{"compound": "N2PtSr2", "space_group": "I4/mmm, No. 139", "method": "r²SCAN", "vibrational Helmholtz energy A_vib at 50 K [meV/atom]": 44, "vibrational Helmholtz energy A_vib at 100 K [meV/atom]": 40, "vibrational Helmholtz energy A_vib at 200 K [meV/atom]": 23, "vibrational Helmholtz energy A_vib at 298 K [meV/atom]": -4, "vibrational Helmholtz energy A_vib at 600 K [meV/atom]": -126, "vibrational Helmholtz energy A_vib at 1000 K [meV/atom]": -346}
{"compound": "antiperovskite BiNSr3", "method": "r2SCAN and r2SCAN+rVV10", "electronic part of the relative permittivity (εel)": 9.27, "ionic contribution to the dielectric constant": 18.7, "refractive index (RI)": 3.05, "birefringence magnitude": 0.000, "normal-incidence reflectance below the band gap": 0.256, "electronic polarizability volume [Å³ per formula unit]": 24.6}